Calculated properties

Crystal & Symmetry & Functional & ΔE$_f$ [eV/atom] \\
\hline
K$_2$CdGeO$_4$ & I-4, No. 82 & r2SCAN & -1.76 \\
Be$_2$PoTe & I-42d, No. 122 & r²SCAN+rVV10 & -0.29 \\
InAl$_3$N$_4$ & Pm, No. 6 & r2SCAN & -1.21 \\
LiScSb & F-43m, No. 216 & r2SCAN & -0.56 \\
Eu$_2$NF$_2$ & P4/nmm, No. 129 & r2SCAN & -2.85 \\
Sr$_2$SnF$_6$ & P-1, No. 2 & r²SCAN+rVV10 & -3.67 \\
Ba$_2$Rh$_5$B$_4$ & Fmmm, No. 69 & r2SCAN & -0.54 \\
CsTaNbS4 & Cmm2 & r2SCAN & -1.44 \\
Ac2BiI2 & R-3m & rev-vdW-DF2 & -1.29 \\
RbLiF$_2$ & C2/c, No. 15 & r2SCAN & -3.02 \\
La$_2$Ni$_3$ & Cmce, No. 64 & r2SCAN & -0.27 \\
CaPb$_2$TeO$_6$ & P2$_1$/c, No. 14 & r2SCAN & -1.72 \\
NaBH$_3$ & C2/c, No. 15 & r2SCAN & -0.35 \\
half-Heusler NbIrSn & - & r2SCAN & -0.65 \\
CaAgAl2 & Cmcm & r2SCAN & -0.32 \\
CeNbSi & P4/nmm, No. 129 & r2SCAN & -0.59 \\
ZnP$_2$H$_2$ & P1, No. 1 & r2SCAN & -0.15 \\
K$_2$NaScBr$_6$ & R3, No. 146 & r2SCAN & -1.95 \\
SnB$_2$O$_3$F$_2$ & P31m, No. 157 & r²SCAN+rVV10 & -2.57 \\
Mg$_2$HfZrAs$_4$ & I-4m2, No. 119 & r2SCAN & -0.94 \\
Li$_4$CaCdO$_4$ & P2/m, No. 10 & r2SCAN & -2.08 \\
Pr$_2$Ni$_3$Ge$_5$ & Ibam, No. 72 & r2SCAN & -0.67 \\
In$_2$Ti$_5$N$_4$ & P-3m1, No. 164 & r2SCAN & -1.43 \\
Td-TaIrTe$_4$ & - & r²SCAN+rVV10 & -0.42 \\
Chevrel phase InMo$_6$S$_8$ & - & r2SCAN & -0.77 \\
K2PtS2 & Immm & r²SCAN+rVV10 & -1.13 \\
CaAu & Pnma & PBE & -0.82 \\
Ho$_2$ScNi$_2$ & C2/m, No. 12 & r2SCAN & -0.35 \\
PbTe$_3$ & I4/mcm, No. 140 & r²SCAN+rVV10 & -0.12 \\
Sr$_7$Ti$_6$GeO$_{21}$ & R-3, No. 148 & r2SCAN & -3.32 \\
Cs$_3$Li$_2$F$_5$ & I4/mmm, No. 139 & r2SCAN & -2.94 \\
Rb$_2$LiBi & Cmcm, No. 63 & r²SCAN+rVV10 & -0.54 \\